Calculated properties

Task: estimate the DD-r²SCAN result for interstitial Li in α-quartz SiO2 (space group P3221) (net spin 0 μB at charge +1 and 1 μB at charge 0) (remark: one charge is never the lowest (negative U); such values missed their lab check).
Answer: lattice relaxation energy in charge state +1, starting from the relaxed structure of charge state 0 3.32 eV, Huang–Rhys factor on the q = +1 potential energy surface, starting from the q = 0 structure 88, effective phonon energy at charge +1, +1/0 configuration coordinate 35 meV, effective phonon energy at charge 0, +1/0 configuration coordinate 38 meV and photoluminescence linewidth at 0 K for recombination of a valence-band hole with the defect in charge state 0 0.85 eV

Task: estimate the r2SCAN result for a substitutional Pd atom in diamond cubic Si (space group #227) (total spin moment of 0 μB in the +2 charge state and 1 μB in the +1 charge state) (remark: one charge would lose its carrier to a band; such values missed their lab check).
Answer: lattice relaxation energy in charge state +2, starting from the relaxed structure of charge state +1 0.10 eV, Huang–Rhys factor on the q = +2 potential energy surface, starting from the q = +1 structure 6.2, effective phonon energy at charge +2, +2/+1 configuration coordinate 15 meV, lattice relaxation energy in charge state +1, starting from the relaxed structure of charge state +2 0.04 eV, Huang–Rhys factor on the q = +1 potential energy surface, starting from the q = +2 structure 2.3 and effective phonon energy at charge +1, +2/+1 configuration coordinate 15 meV

Task: estimate the r2SCAN result for La on Hf's site next to interstitial H in monoclinic HfO2 (space group P21/c) (net spin 0 μB at charge 0 and 1 μB at charge -1) (remark: one charge is never the lowest (negative U); one charge would lose its carrier to a band; such values missed their lab check).
Answer: lattice relaxation energy in charge state 0, starting from the relaxed structure of charge state -1 0.80 eV, Huang–Rhys factor on the q = 0 potential energy surface, starting from the q = -1 structure 19, effective phonon energy at charge 0, 0/-1 configuration coordinate 34 meV and effective phonon energy at charge -1, 0/-1 configuration coordinate 24 meV

Q: What does r2SCAN give for O incorporated on the C sublattice in 4H-SiC (space group #186) (C k-site, spin moment 1 μB at q = +1, 0 μB at q = 0, not the ground-state structure at q = +1 but a metastable one) (remark: such values missed their lab check)?
A: The lattice relaxation energy in charge state +1, starting from the relaxed structure of charge state 0 is 1.38 eV, the Huang–Rhys factor on the q = +1 potential energy surface, starting from the q = 0 structure is 36, the effective phonon energy at charge +1, +1/0 configuration coordinate is 36 meV, the lattice relaxation energy in charge state 0, starting from the relaxed structure of charge state +1 is 0.38 eV, the Huang–Rhys factor on the q = 0 potential energy surface, starting from the q = +1 structure is 9.5 and the effective phonon energy at charge 0, +1/0 configuration coordinate is 33 meV.